Q: What does r2SCAN+U give for Mg7CoMo16O32 (I-42m)?
A: The D_calc is 5.58 g/cm3 and the energy relative to competing phases is 1 meV per atom.

Experiment gives Pb (Fm-3m) a density of 11.35 g/cm³ (rolled) and a cohesive energy of 2.03 eV per atom (298 K).
Task: estimate the DFT (r2SCAN) result for Pb (Fm-3m).
Answer: D_calc 11.03 g/cm3, E_coh 2.82 eV atom⁻¹ and density of states at the Fermi level 0.49 per eV per atom

Q: What does DFT (r2SCAN) give for Tl2PbBi (P4/mmm)?
A: The D_calc is 11.00 g/cm3, the energy relative to competing phases is 58 meV per atom, the E_coh is 2.30 eV atom⁻¹ and the density of states at the Fermi level is 0.51 per eV per atom.

Q: What does DFT (r2SCAN) give for Ba2CoZr3F20 (P1)?
A: The D_calc is 4.24 g/cm3, the energy relative to competing phases is 61 meV per atom and the E_coh is 5.33 eV atom⁻¹.

Q: What does DFT (r2SCAN) give for La2Ni2Zn (Immm)?
A: The D_calc is 7.52 g/cm3, the energy relative to competing phases is 3 meV per atom, the E_coh is 4.05 eV atom⁻¹ and the density of states at the Fermi level is 0.77 per eV per atom.

Q: What does DFT (r2SCAN) give for Cu3Mn(IO3)6 (P-1)?
A: The D_calc is 5.28 g/cm3, the energy relative to competing phases is 123 meV per atom, the E_coh is 3.07 eV atom⁻¹ and the density of states at the Fermi level is 0.22 per eV per atom.

Task: estimate the r2SCAN+rVV10 result for InSiS3 (P-31m).
Answer: D_calc 3.64 g/cm3, energy relative to competing phases -1 meV per atom and E_coh 4.06 eV atom⁻¹

Q: What does DFT (r2SCAN) give for TiNb3C3 (Pm-3m)?
A: The D_calc is 7.02 g/cm3, the energy relative to competing phases is 170 meV per atom, the E_coh is 7.27 eV atom⁻¹ and the density of states at the Fermi level is 0.84 per eV per atom.